Calculated properties

MgLaGa2Al (space group I-4m2), neutral Mg-on-Ga antisite, 25-atom cell, from the pure elements
functional: PET-MAD-S 1.6 (machine-learned potential)
formation energy: 1.3 eV

LiZnPO4(100) surface (space group I-4), 9.5 Å film
functional: GGA-PBEsol
surface energy σ: 0.6 J/m2